We ran HSE06 hybrid DFT on ScAgAl in #38 and found that its volume is 19.0 Å³ per atom.